According to rev-vdW-DF2, rhombohedral CGeSiSn (R3m, rhombohedral) has a unit-cell parameter a of 3.105 Å, a c lattice constant of 25.41 Å, a mass density of 5.436 g/cc and an average nearest-neighbour interatomic distance of 2.148 Å.
At the GGA-PBE level, orthorhombic MoSi2Ti (Pmc21, orthorhombic) (+2.25% biaxial strain in the (100) plane) shows a unit-cell parameter a of 3.784 Å, a cell length b of 4.989 Å, a c lattice constant of 6.243 Å, a mass density of 5.636 g/cc, an average nearest-neighbour interatomic distance of 2.502 Å and a minimum first-shell coordination distance d_min of Ti of 2.573 Å.
According to GGA-PBEsol, trigonal AlGaInSb3 (P3m1, trigonal) has a unit-cell parameter a of 4.421 Å, a c lattice constant of 10.85 Å, a mass density of 5.217 g/cc, an average nearest-neighbour interatomic distance of 2.679 Å, a minimum first-shell coordination distance d_min of Ga of 2.657 Å and a longest center-to-vertex distance in the Ga coordination polyhedron of 2.686 Å.
At the GGA-PBE level, tetragonal BiGaGeS4 (I-4m2, tetragonal) shows a unit-cell parameter a of 5.470 Å, a c lattice constant of 10.50 Å, a mass density of 5.068 g/cc, an average nearest-neighbour interatomic distance of 2.581 Å and a longest center-to-vertex distance in the S coordination polyhedron of 2.737 Å.
According to GGA-PBEsol, MgPbZr2S6 (Pmm2) (-1% biaxial strain in the (100) plane) (remark: doubtful: the cells may differ in a second way, such as a distortion that only some of them made, so their differences needn't come from the stated change) has a unit-cell parameter a of 4.369 Å, a mass density of 3.754 g/cc, an average nearest-neighbour interatomic distance of 2.422 Å, a minimum first-shell coordination distance d_min of Zr of 2.316 Å, a longest center-to-vertex distance in the Zr coordination polyhedron of 2.655 Å and a lattice strain Δd/d0 of the (100) planes of 0.993 %.
At the GGA-PBE level, rhombohedral MgS4SeZn4 (R3m, rhombohedral) (+3% uniaxial strain along [0001]) shows a unit-cell parameter a of 3.888 Å, a c lattice constant of 49.83 Å, a mass density of 3.765 g/cc, an average nearest-neighbour interatomic distance of 2.414 Å, a minimum first-shell coordination distance d_min of Mg of 2.513 Å and a longest center-to-vertex distance in the Mg coordination polyhedron of 2.516 Å.
According to GGA-PBEsol, monoclinic ordered Sn0.25Ge0.75O2 (P2, monoclinic) (-2% uniaxial strain along [001]) has a unit-cell parameter a of 4.477 Å, a cell length b of 5.473 Å, a c lattice constant of 4.813 Å, a mass density of 6.543 g/cc, an average nearest-neighbour interatomic distance of 1.877 Å and a minimum first-shell coordination distance d_min of O of 1.842 Å.
At the GGA-PBE level, Pb2TeS (R-3m) shows a unit-cell parameter a of 4.438 Å, a c lattice constant of 21.76 Å, a mass density of 7.706 g/cc, an average nearest-neighbour interatomic distance of 3.089 Å, a minimum first-shell coordination distance d_min of S of 3.036 Å and a longest center-to-vertex distance in the S coordination polyhedron of 3.036 Å.